* tetragonal GaInTe2 [I4/mcm], -0.5% [100] uniaxial strain: Hartree-Fock+SOC energy relative to the unstrained cell 0.045 meV/atom, uniaxial stress, positive in tension -0.070 GPa
* tetragonal In2N4ScY [P4/mmm], (001) in-plane biaxial strain of +2.4%: DFT (PBEsol) energy relative to the unstrained cell 13.87 meV/atom, mean in-plane stress, positive in tension 6.848 GPa
* orthorhombic tridymite (SiO2) [C2221], -1% biaxial strain in the (001) plane: r²SCAN+rVV10 energy relative to the unstrained cell 0.642 meV/atom, mean in-plane stress, positive in tension -0.728 GPa
* orthorhombic Ge5SiSn4 [Imm2], (010) in-plane biaxial strain of -2%: MACE-MPA-0 (machine-learned potential) energy relative to the unstrained cell 5.863 meV/atom, mean in-plane stress, positive in tension -1.733 GPa
* orthorhombic GeSi [Imm2], (001) in-plane biaxial strain of -2.4%: Tersoff (force field) energy relative to the unstrained cell 14.62 meV/atom, mean in-plane stress, positive in tension -4.367 GPa
* tungstenite (S2W) [P6_3/mmc], (0001) in-plane biaxial strain of -1%: rev-vdW-DF2 energy relative to the unstrained cell 3.548 meV/atom, mean in-plane stress, positive in tension -3.041 GPa
* tetragonal Cu2Se4SnZn [I-42m], (110) in-plane biaxial strain of -1%: PET-OMAD-S (machine-learned potential) energy relative to the unstrained cell 1.473 meV/atom, mean in-plane stress, positive in tension -1.070 GPa
* trigonal GeSi2 [P-3m1], (0001) in-plane biaxial strain of +0.5%: DFT (PBEsol) energy relative to the unstrained cell 0.653 meV/atom, mean in-plane stress, positive in tension 1.001 GPa
* Bi2O2Se [I4/mmm], +4.5% shear strain between [001] and [110]: AM05 energy relative to the unstrained cell 2.173 meV/atom, shear stress 0.912 GPa
* cubic Se4Tl3V [I-43m], (111) in-plane biaxial strain of +4.5%: DFT (PBEsol) energy relative to the unstrained cell 9.497 meV/atom, mean in-plane stress, positive in tension 1.285 GPa
* LiLa2NbO6 [P21/c], +1% biaxial strain in the (001) plane: MACE-MPA-0 (machine-learned potential) energy relative to the unstrained cell 1.175 meV/atom, mean in-plane stress, positive in tension 1.388 GPa
* rhombohedral Cd4SSeTe2 [R3m], (0001) in-plane biaxial strain of -1%: Stillinger-Weber (force field) energy relative to the unstrained cell 1.731 meV/atom, mean in-plane stress, positive in tension -0.932 GPa
* orthorhombic AlAs4Ga2In [Pmm2], (001) in-plane biaxial strain of +1.6%: DFT (r2SCAN) energy relative to the unstrained cell 4.071 meV/atom, mean in-plane stress, positive in tension 1.657 GPa
* wurtzite CdSe [P63mc], +2% biaxial strain in the (10-10) plane: DFT (r2SCAN) energy relative to the unstrained cell 4.573 meV/atom, mean in-plane stress, positive in tension 1.385 GPa
* tetragonal AsB3N2 [I-4m2], +1.5% [110] uniaxial strain: GFN1-xTB (tight binding) energy relative to the unstrained cell 2.382 meV/atom, uniaxial stress, positive in tension 6.199 GPa
* K2NiF4-type Ca2O4Si [I4/mmm], +2.4% [110] uniaxial strain: r²SCAN+D4 energy relative to the unstrained cell 5.563 meV/atom, uniaxial stress, positive in tension 6.905 GPa
* trigonal BeHSbSr [P3m1], -1.5% [0001] uniaxial strain: r²SCAN+rVV10 energy relative to the unstrained cell 1.110 meV/atom, uniaxial stress, positive in tension -1.188 GPa
* monoclinic Pt5Ta [C2/m], (001) in-plane biaxial strain of +1.5%: MACE-MPA-0 (machine-learned potential) energy relative to the unstrained cell 7.548 meV/atom, mean in-plane stress, positive in tension 5.001 GPa
* trigonal GeSi5Sn2 [P3m1], (0001) in-plane biaxial strain of -0.8%: DFT (PBEsol) energy relative to the unstrained cell 1.603 meV/atom, mean in-plane stress, positive in tension -1.314 GPa
* rhombohedral AlBGa3P5 [R3m], -2.25% strain along the [11-20] axis, no transverse cell relaxation: DFT (r2SCAN) energy relative to the unstrained cell 5.339 meV/atom, uniaxial stress, positive in tension -4.173 GPa
* Ni2Cu2Al [I4/mmm], +2% biaxial strain in the (001) plane: EAM (force field) energy relative to the unstrained cell 1.567 meV/atom, mean in-plane stress, positive in tension 1.049 GPa
* tetragonal CrLu2O6 [I-42m], [110]–[001] shear strain: +3%: PET-MAD-S 1.6 (machine-learned potential) energy relative to the unstrained cell 0.572 meV/atom, shear stress 0.391 GPa
* orthorhombic As2B3Sb [Imm2], +2.4% biaxial strain parallel to (010), zero out-of-plane strain: DFT (r2SCAN) energy relative to the unstrained cell 17.06 meV/atom, mean in-plane stress, positive in tension 7.217 GPa
* CdTe, [110]–[001] shear strain: +0.75%: DFT (LDA) energy relative to the unstrained cell 0.129 meV/atom, shear stress 0.167 GPa
* Ga3AlN2P2 [Cm], +1.5% uniaxial strain along [010], other dimensions held: PET-OMat-S+D3(BJ) (machine-learned potential) energy relative to the unstrained cell 2.375 meV/atom, uniaxial stress, positive in tension 3.312 GPa
* GaAl2BP4 [P3m1], +1% biaxial strain in the (0001) plane: SevenNet-0+D3(BJ) (machine-learned potential) energy relative to the unstrained cell 1.818 meV/atom, mean in-plane stress, positive in tension 1.625 GPa
* monoclinic AgAuIn2Zr8 [C2/m], +3% biaxial strain parallel to (001), zero out-of-plane strain: PET-MAD-S 1.6 (machine-learned potential) energy relative to the unstrained cell 19.16 meV/atom, mean in-plane stress, positive in tension 4.476 GPa
* orthorhombic AlAs2B2P [Imm2], -2% [010] uniaxial strain: DFT (r2SCAN) energy relative to the unstrained cell 4.747 meV/atom, uniaxial stress, positive in tension -4.812 GPa
* tetragonal C3Si5 [I-42m], +1.5% [001] uniaxial strain: DFT (PBEsol) energy relative to the unstrained cell 1.880 meV/atom, uniaxial stress, positive in tension 3.393 GPa
* orthorhombic BaS2 [Immm], (010) in-plane biaxial strain of +1.2%: MACE-MPA-0+D3(BJ) (machine-learned potential) energy relative to the unstrained cell 1.477 meV/atom, mean in-plane stress, positive in tension 0.639 GPa
* monoclinic CdHgS4Zn2 [Cm], +1.5% strain along the [010] axis, no transverse cell relaxation: Stillinger-Weber (force field) energy relative to the unstrained cell 2.014 meV/atom, uniaxial stress, positive in tension 1.943 GPa
* Al2GaB2P5 [Cm], +1.5% uniaxial strain along [010]: PET-OMAD-S (machine-learned potential) energy relative to the unstrained cell 1.760 meV/atom, uniaxial stress, positive in tension 2.265 GPa